Compound & Symmetry & Case & Theory & Remark & Result & observed \\
\hline
Pd3IrTe4 & P-3m1 & (01-12) surface plane & r²SCAN & - & E_surf 0.34 J m⁻² & - \\
MgCuP & P-62m & - & a learned potential, on slabs that it relaxed and DFT didn't & - & average surface energy of the equilibrium crystal shape from slabs relaxed with a machine-learned potential rather than DFT 1.07 J m⁻²; Wulff area fraction of the main facet family from slabs relaxed with a machine-learning potential but not with DFT 48 %; flatness of the Wulff polyhedron based on surface slabs relaxed only with a machine-learned force field 1.15; elongation of the equilibrium crystal shape from slabs relaxed with a machine-learned potential rather than DFT 1; Wulff shape sphericity (MLIP-relaxed slabs, no DFT relaxation) 0.94 & - \\
Zr2AlN MAX phase & - & - & r²SCAN & - & density 5.66 g/cm^3; E_hull (compound itself excluded from the hull) 58 meV atom⁻¹; cohesive energy per atom 6.14 eV atom⁻¹; N(E_F) 0.37 per eV per atom & - \\
ScAg5 & P-62m & - & r²SCAN & - & G-modulus 30 GPa; tensile modulus 82 GPa & - \\
NaRh5P3 & Pnma & - & r²SCAN & - & ΔE_f -0.78 eV atom⁻¹ & - \\
CsLu2CuTeSe3 & Cmcm & - & r2SCAN+rVV10 & - & density 6.92 g/cm^3; E_hull (compound itself excluded from the hull) 82 meV atom⁻¹; cohesive energy per atom 4.63 eV atom⁻¹ & - \\
Lu2MgO4 & Fd-3m & - & r²SCAN & - & density 7.70 g/cm^3; E_hull (compound itself excluded from the hull) 135 meV atom⁻¹; cohesive energy per atom 6.58 eV atom⁻¹ & - \\
Bi2Ti4O11 & C2/m & - & HSE06 & - & calculated band gap 3.53 eV & Bi2Ti4O11 (monoclinic, C2/c): optical gap = 3.24 eV (powder, UV-Vis diffuse reflectance) \\
CuAu-ordered CuGaS2 & P-4m2 & (001) surface plane & r2SCAN+rVV10 & - & ionization potential 4.86 eV & - \\
DyY2In3O9 & P63cm & - & HSE06 & - & density 6.59 g/cm^3; E_hull (compound itself excluded from the hull) 1 meV atom⁻¹ & - \\
Sn2GeS3 & Pnma & (100) surface plane, against: TiO2 & r2SCAN+rVV10 & - & ionisation energy I at the semilocal level 4.66 eV; EA (semi-local DFT) 3.64 eV & - \\
ScTi6Ru7 & R-3 & - & r²SCAN & - & average vacancy-set energy 2.93 eV & - \\
Ba16Al7TiGeSb7S40 & Cm & - & HSEsol & - & net magnetization 0.00 Bohr magnetons per atom & - \\
CsSbTeSe & R3m & - & r2SCAN+rVV10 & - & calculated band gap 1.02 eV & - \\
Pb5Ti4O13 & C2 & - & r2SCAN+rVV10 & - & net magnetization 0.00 Bohr magnetons per atom & - \\
SrPtGe2Si2O10 & P-421c & (101) surface plane & r²SCAN & perhaps lowered by a distortion & E_surf 1.50 J m⁻² & - \\
Y11Al23Ge2N36 & P1 & - & r2SCANh & - & calculated band gap 2.26 eV & - \\
NbMo3B4 & Cm & - & r²SCAN & - & G-modulus 203 GPa; tensile modulus 500 GPa & - \\
Cu2GaS3 & Cc & (30-1) surface plane & r²SCAN & - & ΔE_ads of undissociated H2O at the r²SCAN level -0.98 eV & - \\
V3CrC4 & Pm-3m & - & r²SCAN & - & maximum magnetic moment on an individual atom 1.88 μB; net magnetization 0.30 T; magnitude of the spin polarization at the Fermi level 32 %; energetic preference for ferromagnetism over the lowest-lying alternative ordering 64 meV per magnetic atom & - \\
Ac4TeSeS4 & Pmma & - & r2SCAN+rVV10 & - & density 6.37 g/cm^3; E_hull (compound itself excluded from the hull) 62 meV atom⁻¹; cohesive energy per atom 5.67 eV atom⁻¹ & - \\
ZrAl2 & Fd-3m & (110) surface plane & r²SCAN & - & work function φ 4.19 eV & - \\
Zn(OH)F & Pnma & - & derived from HSE06, and from the study of self-trapping (r2SCAN, with the carrier's self-interaction removed), with any spin-orbit correction & - & calculated E_g (incl. any SOC shift) − STH level depth 3.07 eV & - \\
BaAlSiO4F & P21/c & - & r²SCAN & - & compression modulus 66 GPa & - \\